Simulation summary

Q: What does HSE06 give for an O vacancy filled by one H in amorphous In-Ga-Mg oxide, In:Ga:Mg atomic ratio 1:1:1 (remark: a learned potential made the glass; not checked against measurements)?
A: The site-to-site standard deviation of the minimum single-hop barrier from metal-bound H to a hydroxyl, q = +1 is 0.29 eV and the SD over sites of the lowest one-hop barrier, H moving among the metal atoms, q = +1 is 0.65 eV.